DFT-PBE run on Ge2N2O [Cmc21], +0.5% biaxial strain in the (001) plane finished: directional harmonic mean hole mass ⟨1/mh*⟩⁻¹ = 1.577 m_0, elastic strain energy = 0.261 meV/atom, direction-averaged in-plane stress σip (positive for tension) = 0.898 GPa
DFT-r2SCAN run on barium hafnium zirconium oxide (Ba3HfZr2O9) [Cmmm] (remark: doubtful) finished: directional harmonic mean hole mass ⟨1/mh*⟩⁻¹ = 1.267 m_0
DFT (LDA) run on Cs2Zn3N2S [P6/mmm] finished: directional harmonic mean hole mass ⟨1/mh*⟩⁻¹ = 0.905 m_0
DFT-PBEsol run on Li2NbAsO6 [R3], +3% uniaxial strain along [0001], other dimensions held (remark: doubtful) finished: directional harmonic mean hole mass ⟨1/mh*⟩⁻¹ = 2.676 m_0
DFT-PBEsol run on TiSO5 [Pnma] (remark: doubtful) finished: directional harmonic mean hole mass ⟨1/mh*⟩⁻¹ = 1.541 m_0
DFT-PBE run on rhombohedral LaAlO3, +0.75% uniaxial strain along [11-20] (remark: doubtful) finished: directional harmonic mean hole mass ⟨1/mh*⟩⁻¹ = 1.579 m_0
DFT-PBEsol run on In2Al2GaP5 [C2] finished: directional harmonic mean hole mass ⟨1/mh*⟩⁻¹ = 0.251 m_0
DFT-PBE run on rubidium niobium oxide (Rb3NbO8) [I-42m] (remark: doubtful) finished: directional harmonic mean hole mass ⟨1/mh*⟩⁻¹ = 4.559 m_0
DFT-PBE run on rubidium nickel chloride (RbNiCl3) [P63/mmc], -2.25% biaxial strain in the (0001) plane (remark: doubtful) finished: directional harmonic mean hole mass ⟨1/mh*⟩⁻¹ = 1.568 m_0
DFT-r2SCAN run on lutetium indium oxide (LuInO3) [R-3c] finished: directional harmonic mean hole mass ⟨1/mh*⟩⁻¹ = 0.843 m_0
DFT-PBE run on Sc2GeSiO7 [Cm], +2.4% biaxial strain in the (010) plane, other dimensions held (remark: doubtful) finished: directional harmonic mean hole mass ⟨1/mh*⟩⁻¹ = 2.515 m_0, elastic strain energy = 13.81 meV/atom
DFT-PBE run on indium gallium zinc oxide (InGaZnO4) [R3m], +2% biaxial strain in the (0001) plane, other dimensions held (remark: doubtful) finished: directional harmonic mean hole mass ⟨1/mh*⟩⁻¹ = 1.047 m_0
DFT (LDA) run on lithium gallium oxide (LiGaO2) [I41/amd] finished: directional harmonic mean hole mass ⟨1/mh*⟩⁻¹ = 1.345 m_0
PW91 run on ordered WS1.5Se0.5, sheet, +1% biaxial strain in its plane finished: directional harmonic mean hole mass ⟨1/mh*⟩⁻¹ = 2.338 m_0
SCAN run on alpha-NaCoO2, at 5 GPa finished: directional harmonic mean hole mass ⟨1/mh*⟩⁻¹ = 3.653 m_0
AM05 run on Rb12IClBr10 [C2/m], at 3 GPa (remark: doubtful) finished: directional harmonic mean hole mass ⟨1/mh*⟩⁻¹ = 1.103 m_0
DFT-PBE run on NaAgTaNbO6 [R3] (remark: doubtful) finished: directional harmonic mean hole mass ⟨1/mh*⟩⁻¹ = 2.257 m_0
AM05 run on ScInN2 [R-3m] finished: directional harmonic mean hole mass ⟨1/mh*⟩⁻¹ = 0.410 m_0
PBE+D3(BJ) run on SnCdO2 [P4mm], on the lattice of SnMgO2 finished: directional harmonic mean hole mass ⟨1/mh*⟩⁻¹ = 1.070 m_0
DFT-PBEsol run on tetragonal SiS2 [I-42d] finished: directional harmonic mean hole mass ⟨1/mh*⟩⁻¹ = 1.026 m_0
WC run on Bi2S3, sheet, +2% biaxial strain in its plane finished: directional harmonic mean hole mass ⟨1/mh*⟩⁻¹ = 1.022 m_0
PBE+D3(BJ) run on ordered WSe1.75Te0.25 [P3m1], +3% biaxial strain in the (0001) plane finished: directional harmonic mean hole mass ⟨1/mh*⟩⁻¹ = 0.859 m_0, elastic strain energy = 23.72 meV/atom, direction-averaged in-plane stress σip (positive for tension) = 5.986 GPa
r2SCAN+D3(BJ) run on ordered In0.5Ga0.5S0.125Se0.875 [Pm], +2.4% uniaxial strain along [010] finished: directional harmonic mean hole mass ⟨1/mh*⟩⁻¹ = 0.250 m_0, elastic strain energy = 3.305 meV/atom, longitudinal stress in uniaxial tension (+) or compression (−) = 1.684 GPa
DFT-PBEsol run on In2GaAlO6 [Cm], +1% biaxial strain in the (001) plane finished: directional harmonic mean hole mass ⟨1/mh*⟩⁻¹ = 2.659 m_0, elastic strain energy = 1.444 meV/atom, direction-averaged in-plane stress σip (positive for tension) = 2.215 GPa